Simulation summary

Calculations on the first transition state in the aqueous oxidation of the Si-H bond of Si(NH2)3-H (a cluster model of hydrogen-rich nitride or polysilazane) by peracetic acid (3 further explicit waters, etchant at 1 mol/L, multistep oxidation; at this point: Si-O forms) with ωB97M-V/SMD//B3LYP-D4 (remark: the vibrations don't confirm a saddle) yield a Wiberg index of the scissile Si–H bond to the leaving group of 0.82, a partial charge on the central Si from IAO population analysis of 1.49 e, a leaving-hydrogen IAO charge of -0.21 e and a Wiberg index of the developing Si···O bond of 0.32.
Calculations on the first transition state in the aqueous cleavage of the Si-H bond of Si(OH)2F-H by HF2⁻ (3 further explicit waters, etchant at 1 mol/L, associative path; at this point: Si-F forms) with ωB97M-V/SMD//B3LYP-D4 yield a Wiberg index of the scissile Si–H bond to the leaving group of 0.82, a partial charge on the central Si from IAO population analysis of 1.72 e, a leaving-hydrogen IAO charge of -0.25 e and a Wiberg index of the developing Si···F bond of 0.19.
Calculations on the second transition state in the aqueous cleavage of the Si-H bond of SiH-H on an edge of a ten-atom cage cut from silicon and capped with H, as on a (100) face (a cluster model of silicon) by HF2⁻ (3 further explicit waters, etchant at 1 mol/L, associative path; at this point: Si-H breaks and H transfer) with ωB97M-V/SMD//B3LYP-D4 yield a Wiberg index of the scissile Si–H bond to the leaving group of 0.30, a partial charge on the central Si from IAO population analysis of 0.62 e and a leaving-hydrogen IAO charge of -0.26 e.
Calculations on the first transition state in the aqueous cleavage of the Si-H bond of Si(OSiH3)3-H (a cluster model of silicon's native oxide) by H2F3⁻ (3 further explicit waters, etchant at 1 mol/L, associative path; at this point: Si-F forms and 2 H transfers) with ωB97M-V/SMD//B3LYP-D4 yield a Wiberg index of the scissile Si–H bond to the leaving group of 0.83, a partial charge on the central Si from IAO population analysis of 1.65 e, a leaving-hydrogen IAO charge of -0.21 e and a Wiberg index of the developing Si···F bond of 0.10.
With ωB97M-V/SMD//B3LYP-D4, we obtain for the intermediate in the aqueous cleavage of the Si-H bond of Si(SiH3)3-H (a cluster model of silicon) by NH2O⁻ (3 further explicit waters, etchant at 1 mol/L, associative path; at this point: adduct) a Wiberg index of the scissile Si–H bond to the leaving group of 0.88, a partial charge on the central Si from IAO population analysis of 0.32 e, a leaving-hydrogen IAO charge of -0.16 e and a bond order (Wiberg) of the new Si–O linkage of 0.35.
Calculations on the second transition state in the aqueous oxidation of the Si-H bond of Si(OSiH3)3-H (a cluster model of silicon's native oxide) by peracetic acid (3 further explicit waters, etchant at 1 mol/L, multistep oxidation; at this point: H-O forms, Si-H breaks, O-O breaks and H transfer) with ωB97M-V/SMD//B3LYP-D4 yield a Wiberg index of the scissile Si–H bond to the leaving group of 0.57, a partial charge on the central Si from IAO population analysis of 1.68 e and a leaving-hydrogen IAO charge of -0.19 e.
Calculations on the first intermediate in the aqueous cleavage of the Si-H bond of Si(GeH3)2(OH)-H (a cluster model of SiGe) by F⁻ (3 further explicit waters, etchant at 1 mol/L, associative path; at this point: adduct) with ωB97M-V/SMD//B3LYP-D4 yield a Wiberg index of the scissile Si–H bond to the leaving group of 0.86, a partial charge on the central Si from IAO population analysis of 1.00 e, a leaving-hydrogen IAO charge of -0.20 e and a bond order (Wiberg) of the new Si–F linkage of 0.38.
With ωB97M-V/SMD//B3LYP-D4, we obtain for the first transition state in the aqueous oxidation of the Si-H bond of Si(SiH3)(OH)2-H (a cluster model of silicon) by H2O2 (3 further explicit waters, etchant at 1 mol/L, multistep oxidation; at this point: Si-O forms and H transfer) a Wiberg index of the scissile Si–H bond to the leaving group of 0.78, a partial charge on the central Si from IAO population analysis of 1.23 e, a leaving-hydrogen IAO charge of -0.27 e and a Wiberg index of the developing Si···O bond of 0.34.
With ωB97M-V/SMD//B3LYP-D4, we obtain for the first transition state in the aqueous oxidation of the Si-H bond of Si(OH)-H on an edge of a ten-atom cage cut from silicon and capped with H, as on a (100) face (a cluster model of silicon) by HO2⁻ (3 further explicit waters, etchant at 1 mol/L, multistep oxidation; at this point: Si-O forms) a Wiberg index of the scissile Si–H bond to the leaving group of 0.82, a partial charge on the central Si from IAO population analysis of 0.76 e, a leaving-hydrogen IAO charge of -0.22 e and a Wiberg index of the developing Si···O bond of 0.20.
With ωB97M-V/SMD//B3LYP-D4, we obtain for the second transition state in the aqueous cleavage of the Si-H bond of SiH2(GeH3)-H (a cluster model of SiGe) by HF2⁻ (3 further explicit waters, etchant at 1 mol/L, associative path; at this point: Si-H breaks and H transfer) a Wiberg index of the scissile Si–H bond to the leaving group of 0.38, a partial charge on the central Si from IAO population analysis of 0.77 e and a leaving-hydrogen IAO charge of -0.27 e.
Calculations on the second transition state in the aqueous oxidation of the Si-H bond of Si(SiH3)(SnH3)(OH)-H (a cluster model of SiGeSn) by peracetic acid (3 further explicit waters, etchant at 1 mol/L, multistep oxidation; at this point: H-O forms, Si-H breaks, O-O breaks and H transfer) with ωB97M-V/SMD//B3LYP-D4 yield a Wiberg index of the scissile Si–H bond to the leaving group of 0.67, a partial charge on the central Si from IAO population analysis of 0.88 e and a leaving-hydrogen IAO charge of -0.13 e.
With ωB97M-V/SMD//B3LYP-D4, we obtain for the first intermediate in the aqueous cleavage of the Si-H bond of SiH3-H by OH⁻ (3 further explicit waters, etchant at 1 mol/L, associative path; at this point: adduct) a Wiberg index of the scissile Si–H bond to the leaving group of 0.80, a partial charge on the central Si from IAO population analysis of 0.66 e, a leaving-hydrogen IAO charge of -0.30 e and a bond order (Wiberg) of the new Si–O linkage of 0.34.